Simulation summary

Task: estimate the GGA-PBEsol result for a (010)-oriented AgBi₂O₃F surface (P2₁/m, monoclinic) (3.5 Å film).
Answer: ionization potential 4.97 eV

Q: What does r²SCAN give for the (001) surface of indium tantalate (InTaO₄) (C2/m, monoclinic) (13.2 Å film)?
A: The ionization potential is 8.61 eV.